Calculated properties

| formula | space group | method | remark | compression modulus [GPa] |
|---|---|---|---|---|
| Zr6C3O2 | C2/m, no. 12 | GGA-PBEsol | - | 198 |
| Co2NiAl3 | Cmmm | GGA-PBEsol | - | 179 |
| Ba2N2At | C2/c, no. 15 | GGA-PBEsol | - | 36 |
| ordered BeSiAs0.5P1.5 | Pm, no. 6 | GGA-PBEsol | - | 91 |
| Hf-Nb-Pd compound HfNbPd | P4/nmm, no. 129 | MACE-MPA-0 (machine-learned potential) | - | 135 |
| Hg5CdS3Se3 | Cm, no. 8 | PET-OMAD-S (machine-learned potential) | - | 54 |
| Al2InP2As | P63mc, no. 186 | GGA-PBEsol | - | 74 |
| Hf2Pt3S7Se3 | Cm | rVV10 | - | 39 |
| Ra-Zn-Bi compound Ra2ZnBi2 | Ibam, no. 72 | PET-MAD-S 1.6 (machine-learned potential) | - | 32 |
| Ca-Pd-In compound Ca2PdIn | P4/mmm, no. 123 | GGA-PBEsol | - | 48 |
| ordered Nb2Se0.25S0.75 | I4mm, no. 107 | rVV10 | - | 84 |
| Gd-Rh-In compound Gd4RhIn | F-43m, no. 216 | GGA-PBEsol | - | 63 |
| Sr2La4Sn3O2 (strontium lanthanum tin oxide) | I4/mmm, no. 139 | GGA-PBEsol | - | 54 |
| KNa2Au3As2 (potassium sodium gold arsenide) | R-3m, no. 166 | SG4 | - | 34 |
| Pb3Se2S | Cmcm, no. 63 | SOGGA | - | 55 |
| LaTlInBiSe4 | P2/m | r²SCAN | - | 38 |
| Cu3AuInSb (copper gold indium antimonide) | R3m, no. 160 | PET-MAD-S 1.6 (machine-learned potential) | - | 73 |
| AuBS2 | P21, no. 4 | GGA-PBEsol | - | 66 |
| Sc3Ag2RhGe3 (scandium silver rhodium germanide) | Amm2, no. 38 | SevenNet-l3i5 (machine-learned potential) | - | 110 |
| Cd2SnPbPAs3 | P1 | GGA-PBEsol | - | 54 |
| Ti-Co-Ir-Pt compound Ti2Co3Ir2Pt | C2/m, no. 12 | HSE06 | - | 269 |
| ordered ZnS0.8Te0.2 | I-4, no. 82 | Stillinger-Weber (force field) | - | 78 |
| WMoNbC3 (tungsten molybdenum niobium carbide) | Pm, no. 6 | GGA-PBEsol | doubtful: it relaxed to a cell whose proportions differ from the given one's by over 8% | 352 |
| Al2InPSb2 | P3m1, no. 156 | GGA-PBEsol | - | 56 |